Within MACE-MPA-0 (machine-learned potential), MoCoNi<sub>2</sub> (space group Cmcm, No. 63) is found to have a volume of 11.8 Å3/atom.